Relaxed structures from a DFT study of interstitial H in amorphous In-Ga oxide (In:Ga = 1:2)

They can include metastable forms and reference structures, such as a clean host or a free molecule. Learned potentials proposed many of the starting structures, and made any amorphous part.

A periodic cell (Ga48HIn24O108, charge +1), relaxed in r2SCAN:
181
Lattice="13.0232 0 0 0 13.0232 0 0 0 13.0232" pbc="T T T"
In 10.175 5.206 0.018
O 10.859 7.184 0.004
O 2.362 10.374 0.041
O 0.492 7.136 0.153
O 9.627 9.981 0.542
Ga 11.331 10.633 0.456
Ga 2.704 12.28 0.505
O 2.989 1.168 0.591
O 0.509 2.206 0.62
O 9.321 3.348 0.587
Ga 9.325 8.106 0.625
O 12.027 4.352 0.712
O 8.498 6.317 0.744
Ga 7.495 3.465 0.989
O 9.027 12.493 1.006
In 2.24 8.418 1.093
In 3.542 4.903 1.223
In 5.072 10.588 1.195
O 11.118 1.293 1.283
O 6.713 1.791 1.282
Ga 0.469 5.646 1.257
O 6.904 9.518 1.411
O 1.01 12.682 1.524
Ga 8.157 10.914 1.692
In 5.902 7.606 1.776
O 6.549 12.159 1.892
Ga 1.691 1.593 2.029
Ga 11.972 2.89 2.011
O 5.215 5.634 2.116
O 2.142 6.272 2.091
O 4.199 8.798 2.08
O 3.587 11.727 2.065
O 11.665 11.067 2.189
O 9.418 8.328 2.521
O 2.743 3.525 2.656
In 10.129 12.962 2.716
O 7.707 4.064 2.751
O 1.696 9.344 2.846
Ga 6.739 0.733 2.902
O 12.852 5.239 2.999
In 0.646 11.167 3.009
O 0.251 2.225 3.125
O 10.013 5.667 3.145
O 2.773 1.034 3.408
O 6.959 6.879 3.445
O 9.005 11.107 3.427
O 10.748 2.92 3.497
Ga 6.271 5.024 3.507
In 10.687 9.627 3.546
Ga 8.776 6.994 3.557
O 8.408 0.888 3.707
Ga 3.902 2.406 3.738
Ga 9.314 4.019 3.716
Ga 3.563 12.402 3.779
In 1.715 5.069 3.924
O 5.24 0.811 4.017
Ga 11.599 6.173 3.983
O 11.941 7.948 3.986
Ga 3.321 9.235 3.975
O 5.262 3.573 4.109
O 4.403 10.758 4.422
O 11.3 0.051 4.451
O 1.886 11.856 4.471
O 12.451 10.377 4.613
In 12.241 2.01 4.921
O 4.397 7.921 4.9
Ga 0.25 8.634 5.196
O 7.296 9.292 5.169
H 8.132 8.78 5.28
O 3.147 5.298 5.352
O 0.874 6.657 5.432
O 8.775 7.179 5.394
O 2.051 9.029 5.416
O 0.57 3.9 5.548
O 8.819 4.289 5.454
O 6.298 5.352 5.497
In 6.299 7.481 5.619
O 10.108 9.958 5.646
In 8.155 11.117 5.577
In 9.049 1.293 5.671
O 3.519 2.554 5.656
Ga 11.345 11.612 5.675
Ga 4.626 4.366 5.765
O 11.232 5.635 5.773
O 0.748 1.343 6.176
In 5.288 1.282 6.235
O 7.278 2.119 6.245
Ga 4.737 11.172 6.178
In 2.913 7.233 6.27
O 6.34 12.197 6.252
Ga 1.831 2.776 6.406
Ga 12.935 5.415 6.436
In 1.61 12.524 6.396
O 3.69 12.688 6.36
O 10.756 2.144 6.452
Ga 9.473 5.891 6.548
O 9.601 12.406 6.481
Ga 7.282 3.957 6.605
O 12.397 8.479 6.936
O 12.74 11.698 6.869
Ga 10.591 8.883 7.089
O 5.403 3.597 7.273
O 4.754 9.862 7.506
O 4.27 6.141 7.581
O 6.613 7.804 7.731
O 7.809 10.828 7.803
O 8.389 4.918 7.853
O 9.854 7.363 7.865
O 2.132 3.351 8.093
O 2.245 8.212 8.094
O 5.549 0.81 8.243
Ga 11.005 1.837 8.232
O 0.159 5.666 8.209
O 10.536 10.288 8.306
Ga 6.675 12.361 8.276
Ga 6.499 9.611 8.461
Ga 9.475 11.881 8.534
In 0.305 7.734 8.625
Ga 12.639 12.114 8.637
O 1.239 12.963 8.674
O 11.083 0.066 8.784
In 3.892 4.352 8.765
Ga 5.521 6.761 8.804
Ga 3.513 9.266 8.818
O 8.215 0.235 8.874
O 12.289 3.022 8.876
Ga 0.826 4.149 9.25
O 9.718 2.602 9.401
O 5.782 11.253 9.549
Ga 8.521 4.531 9.701
In 9.032 7.751 9.808
O 4.699 8.144 9.782
O 12.792 10.684 9.812
Ga 5.04 1.202 9.901
O 7.498 9.135 9.911
O 2.309 5.08 9.983
O 5.311 5.396 10.024
O 7.264 3.26 10.118
Ga 11.053 10.144 10.116
Ga 8.142 1.585 10.178
O 3.009 10.402 10.168
Ga 1.819 0.536 10.275
O 4.434 2.877 10.305
Ga 11.234 3.526 10.351
O 7.839 6.171 10.39
O 3.632 0.175 10.465
O 10.94 8.353 10.469
O 9.652 11.269 10.456
O 0.576 7.88 10.657
O 1.437 2.276 10.922
O 12.829 4.595 10.892
O 10.003 4.784 10.904
Ga 4.481 11.361 10.898
O 6.451 0.967 11.046
Ga 5.779 4.014 11.205
In 1.201 10.378 11.347
In 1.691 6.234 11.509
Ga 4.657 8.043 11.639
Ga 7.218 9.725 11.642
O 1.234 12.533 11.732
O 8.991 0.954 11.764
O 11.601 2.313 11.773
Ga 12.168 7.917 11.97
O 5.335 9.742 11.961
In 3.152 2.503 12.066
O 8.249 8.236 12.097
Ga 9.333 12.123 12.103
Ga 7.416 6.375 12.231
O 7.567 11.419 12.235
Ga 0.233 3.406 12.267
O 3.095 7.505 12.387
O 11.247 12.137 12.41
O 7.02 4.471 12.538
O 12.507 9.668 12.484
O 4.605 12.095 12.644
O 4.447 3.935 12.66
O 5.789 7.075 12.711
Ga 10.117 1.897 12.843
In 6.505 0.135 12.938
In 12.76 0.38 12.977
O 1.63 4.612 12.999

A periodic cell (Ga48HIn24O108, charge +1), relaxed in HSE06:
181
Lattice="13.0232 0 0 0 13.0232 0 0 0 13.0232" pbc="T T T"
O 2.343 10.428 0.034
O 0.511 7.181 0.177
O 9.321 3.353 0.548
O 9.638 9.962 0.542
Ga 11.339 10.616 0.453
O 2.974 1.118 0.628
O 0.515 2.212 0.642
Ga 9.348 8.085 0.616
Ga 2.71 12.257 0.602
O 12.03 4.362 0.731
O 8.541 6.293 0.712
Ga 7.508 3.465 0.973
O 9.041 12.47 1.021
In 2.246 8.426 1.073
In 3.528 4.83 1.203
O 11.108 1.3 1.296
O 6.743 1.78 1.264
Ga 0.473 5.667 1.253
In 5.111 10.612 1.268
O 6.902 9.52 1.436
O 0.996 12.658 1.539
Ga 8.182 10.893 1.702
In 5.869 7.593 1.752
O 6.577 12.167 1.9
Ga 11.971 2.899 2.006
Ga 1.696 1.616 2.058
O 5.189 5.619 2.082
O 2.166 6.237 2.087
O 4.201 8.803 2.061
O 3.614 11.716 2.124
O 11.677 11.002 2.189
O 9.425 8.315 2.515
O 2.733 3.483 2.652
O 7.699 4.06 2.739
In 10.114 12.967 2.725
O 1.717 9.354 2.814
Ga 6.753 0.745 2.895
O 12.863 5.279 3.004
In 0.623 11.137 3.017
O 0.235 2.224 3.13
O 9.994 5.67 3.164
O 2.774 1.02 3.431
O 6.939 6.875 3.405
O 9.015 11.098 3.437
O 10.749 2.939 3.496
Ga 6.254 5.025 3.475
Ga 8.753 6.994 3.545
In 10.68 9.613 3.553
O 8.416 0.898 3.717
Ga 9.303 4.02 3.717
Ga 3.909 2.389 3.752
Ga 3.522 12.386 3.844
In 1.719 5.079 3.911
O 5.269 0.855 4.018
Ga 11.583 6.171 3.982
O 11.921 7.943 4.014
Ga 3.308 9.226 3.972
O 5.238 3.598 4.096
O 11.302 0.037 4.436
O 4.385 10.739 4.436
O 1.838 11.839 4.477
O 12.435 10.361 4.622
In 12.228 1.999 4.911
O 4.389 7.928 4.914
Ga 0.227 8.621 5.219
O 7.306 9.279 5.189
O 3.14 5.306 5.336
H 8.131 8.755 5.302
O 8.736 7.164 5.382
O 2.031 9.004 5.388
O 0.575 3.908 5.535
O 8.802 4.283 5.452
O 6.287 5.365 5.477
O 0.868 6.659 5.457
In 6.289 7.479 5.604
In 8.16 11.096 5.597
In 9.028 1.287 5.684
O 3.526 2.56 5.665
O 10.106 9.956 5.655
Ga 11.339 11.608 5.667
Ga 4.621 4.378 5.753
O 11.217 5.637 5.772
In 5.301 1.282 6.22
O 0.749 1.366 6.163
Ga 4.748 11.177 6.174
O 6.349 12.184 6.247
O 3.684 12.697 6.241
O 7.273 2.12 6.269
In 2.9 7.236 6.263
O 10.748 2.119 6.439
Ga 1.832 2.797 6.401
Ga 12.921 5.406 6.42
In 1.596 12.554 6.378
Ga 9.458 5.895 6.54
O 9.583 12.404 6.47
Ga 7.272 3.967 6.605
O 12.738 11.721 6.851
O 12.395 8.482 6.963
Ga 10.595 8.894 7.105
O 5.405 3.626 7.263
O 4.745 9.919 7.541
O 4.224 6.141 7.581
O 6.557 7.816 7.719
O 7.794 10.827 7.82
O 8.401 4.909 7.851
O 9.822 7.384 7.853
O 2.128 3.364 8.092
O 2.246 8.26 8.083
O 5.479 0.743 8.219
Ga 11.01 1.843 8.222
O 0.134 5.657 8.191
O 10.533 10.308 8.304
Ga 6.672 12.349 8.287
Ga 6.491 9.608 8.472
Ga 9.483 11.901 8.543
In 0.337 7.704 8.61
Ga 12.646 12.112 8.62
O 1.254 12.962 8.652
O 11.095 0.069 8.759
In 3.882 4.362 8.77
Ga 5.465 6.78 8.789
Ga 3.497 9.312 8.835
O 8.203 0.238 8.875
O 12.302 3.003 8.878
Ga 0.824 4.177 9.241
O 9.734 2.583 9.407
O 5.781 11.272 9.589
Ga 8.549 4.522 9.701
In 9.031 7.752 9.804
O 4.674 8.168 9.78
O 12.801 10.68 9.786
Ga 5.057 1.198 9.881
O 2.298 5.141 9.944
O 7.491 9.121 9.917
O 5.317 5.418 10.015
O 7.293 3.262 10.14
Ga 11.062 10.151 10.108
Ga 8.156 1.585 10.189
O 3.016 10.458 10.191
Ga 1.777 0.585 10.25
O 4.487 2.894 10.251
Ga 11.266 3.494 10.366
O 7.892 6.16 10.408
O 10.908 8.376 10.475
O 9.684 11.297 10.455
O 3.597 0.332 10.599
O 0.532 7.793 10.634
O 12.846 4.564 10.891
O 10.035 4.755 10.896
O 6.452 0.962 11.042
O 1.485 2.314 10.957
Ga 4.526 11.305 10.974
Ga 5.777 4.022 11.192
In 1.185 10.484 11.349
In 1.7 6.236 11.516
Ga 4.664 8.041 11.634
Ga 7.234 9.719 11.65
O 1.12 12.592 11.659
O 8.994 0.947 11.778
O 11.626 2.294 11.788
In 3.274 2.298 12.021
Ga 12.179 7.924 11.952
O 5.352 9.731 11.963
O 8.243 8.233 12.113
Ga 9.354 12.122 12.112
Ga 0.321 3.384 12.25
Ga 7.429 6.366 12.231
O 7.593 11.411 12.234
O 3.087 7.542 12.362
O 12.504 9.687 12.431
O 6.981 4.481 12.548
O 11.249 12.143 12.452
O 4.416 3.848 12.64
O 5.8 7.078 12.699
O 4.647 12.084 12.682
Ga 10.132 1.898 12.84
In 6.547 0.122 12.934
In 12.757 0.393 13.01
O 1.614 4.655 13.003
In 10.211 5.196 13.008
O 10.882 7.177 13.005
